DFT results

Ca2I6Mn in No. 162, under 2 GPa pressure / rMGGAC / largest local spin magnetic moment μ_spin 4.545 μB
O2TeU2 in No. 139 / HISS / largest local spin magnetic moment μ_spin 2.068 μB
Na2MnSnSe4 in I-4, -2.4% uniaxial strain along [001] / r2SCAN / largest local spin magnetic moment μ_spin 4.300 μB
AcFeIO6 in No. 149 / MGGAC / largest local spin magnetic moment μ_spin 4.027 μB
Ba5NiO15V4 in No. 65 / r2SCAN / largest local spin magnetic moment μ_spin 1.700 μB
MnPt3Se8 in No. 12 / HSE06 / largest local spin magnetic moment μ_spin 3.873 μB
F6MnTi in No. 225 / DD-r2SCANH / largest local spin magnetic moment μ_spin 4.682 μB
ClI3Mo in No. 186, same cell size and shape as HfClI3 / LDA / largest local spin magnetic moment μ_spin 1.403 μB
FeCl3, sheet / LDA (remark: not the ground state) / largest local spin magnetic moment μ_spin 3.730 μB
Al2Pu in No. 65 / MS1 / largest local spin magnetic moment μ_spin 4.852 μB
Cl3CuIMn in No. 1 / r2SCANh / largest local spin magnetic moment μ_spin 4.020 μB
BiMnO4 in No. 141, udud magnetic order / r2SCAN / largest local spin magnetic moment μ_spin 1.723 μB / ΔE vs. the calculation with initially parallel spins 3.544 meV per Mn atom
ZnFe2CrO6 in R3 / HSE06 / largest local spin magnetic moment μ_spin 4.141 μB
BaCaMnO4 in I4mm, +0.5% uniaxial strain along [001] / r2SCAN+rVV10 / largest local spin magnetic moment μ_spin 2.546 μB
BaFe2N4O14 in No. 15 / HSE06 / largest local spin magnetic moment μ_spin 3.556 μB
CoGeHfLi in No. 216, same cell size and shape as LiHfIrGe / r2SCAN / largest local spin magnetic moment μ_spin 0.000 μB / νH 0.234 / speed of sound (longitudinal, polycrystalline) 4.258 km s⁻¹ / polycrystalline transverse sound velocity 2.508 km s⁻¹ / ΘD (elastic) 335.0 K
Ba2Al3FeO8 in P3 / r2SCAN / largest local spin magnetic moment μ_spin 3.806 μB
Cl6KNaNp in No. 8 / N12-SX / largest local spin magnetic moment μ_spin 2.993 μB
AgF6Ru in No. 148 / HLE17 / largest local spin magnetic moment μ_spin 2.200 μB
La2Ni2O5 in No. 15 / r2SCAN / largest local spin magnetic moment μ_spin 1.593 μB
MoPt2S8V in No. 3, same cell size and shape as MoVPt2Se8 / HSE06 (remark: doubtful) / largest local spin magnetic moment μ_spin 1.703 μB
CsF6Os in No. 166, under uniaxial strain of +0.5% in the [1-100] direction / HSE06 / largest local spin magnetic moment μ_spin 2.353 μB / energy relative to the unstrained structure -0.069 meV per atom / uniaxial stress (tension positive) 0.107 GPa
Cr3Se4 in No. 2, under biaxial strain of +3% in the (001) plane, other dimensions fixed / HISS / largest local spin magnetic moment μ_spin 3.425 μB; vs expt.: unstrained Cr3Se4 (C2/m): ordered moment 4 μB (for Cr, 4.2 K, Cr I site)
Ca2O8V3 in No. 12, (001) in-plane biaxial strain of +0.75% / r2SCAN / largest local spin magnetic moment μ_spin 0.864 μB / energy relative to the unstrained structure 1.782 meV per atom / direction-averaged in-plane stress σip (positive for tension) -0.692 GPa